With r²SCAN+rVV10, we obtain for a lone Mo adatom on two epitaxial Re monolayers strained to the in-plane lattice of the underlying Ru(0001) (remark: the added element's arrangement is assumed) a shortest distance to an Re atom at the transition state of the lowest-barrier hop of 2.35 Å, a transition-state height above the clean surface's topmost atom, for the lowest-barrier hop of 1.88 Å, a Bader partial charge at the lowest-barrier hop's transition state of 0.25 e and a magnitude of the Hirshfeld atomic spin population N↑ − N↓ of the adatom at the easiest hop's saddle point of 0.00 Bohr magnetons.